Computed values

At the DFT-r2SCAN level, a neutral magnesium antisite on the zinc site (site 2 of 2) in MgZn$_2$O$_3$ (space group #157) (36-site supercell, all Δμ = 0 relative to the elemental phases) (remark: doubtful: it includes the strain energy of another functional's geometry) shows a formation energy of -2.52 eV.

According to PBE+D3(BJ), a sheet of TaWS4 (space group Pmma) (2 layers) has a N(E) within ~0.2 eV of E$_F$ of 0.434 states/eV per atom.

According to DFT-PBE, a neutral niobium antisite on the antimony site in Nb$_3$Sb (space group #131) (biaxially strained by -2.4% in the (001) plane, supercell of 32 atoms, niobium-rich) (remark: doubtful: it includes the strain energy of another functional's geometry) has a formation energy of 0.38 eV.

At the DFT (LDA) level, the (001) surface of Sc2AlN3 (space group Immm) (18.5 Å film) shows a valence band maximum below the vacuum level of 3.68 eV.